DFT results

We ran r2SCAN + SOC on BaZnMnSe3 [Cmcm] and found that its orbital magnetic moment of manganese with spins along the a axis is 0.012 Bohr magnetons and its orbital magnetic moment of manganese with spins along the b axis is 0.012 Bohr magnetons.
When triclinic BaGa2GeS6 [P1] is calculated with r2SCAN meta-GGA, the rms displacement of Ba along the a axis at 298 K is 0.151 Å, the rms displacement of Ba along the b axis at 298 K is 0.155 Å, the 298 K rms displacement ⟨u_c²⟩^(1/2) of barium atoms is 0.149 Å, the rms displacement of Ga along the a axis at 298 K is 0.107 Å, the rms displacement of Ga along the b axis at 298 K is 0.102 Å and the 298 K rms displacement ⟨u_c²⟩^(1/2) of gallium atoms is 0.099 Å.
When Dy2SiAt2 [R-3m] is calculated with r2SCAN+rVV10 shifted to the HSE06 gap (remark: 4f levels left out), the direct absorption coefficient at 589 nm is 30 per μm.
We ran r2SCAN meta-GGA on the O_i–H_i complex in monoclinic ZrO2 and found that its metastable ε(3+/2+) − Ev is -0.04 eV and its metastable ε(2+/+) − Ev is 0.12 eV.
When L12 Pt3Ga is calculated with r2SCAN meta-GGA, the EFG Vzz (Pt) is -13.6 ×10²¹ V/m² and the (Vxx − Vyy)/Vzz at the Pt site is 0.00.
When gillespite-type CaCrSi4O10 (300 K) is calculated with r2SCAN+U, the ω at 90% κph accumulation (100 nm grains) is 409 1/cm.
When cubic Cu3VS4(110) deposited on cubic ZnTe(110) is calculated with r2SCAN+rVV10, the work of separation is 0.41 J m⁻².
We ran r2SCAN meta-GGA on CrNi7 [P4/mmm] and found that its a* (CIELAB colour) is 0.00 and its metric chroma C*ab is 0.00.